{"formula": "alpha-GaAgO2", "sg": "R-3m, No. 166", "xc": "the RPA on a second structure type (on r2SCAN's orbitals)", "chalcopyrite-phase relative energy from the random phase approximation (RPA) [meV atom⁻¹]": 62, "absolute RPA energy difference relative to the chalcopyrite structure [meV atom⁻¹]": 62}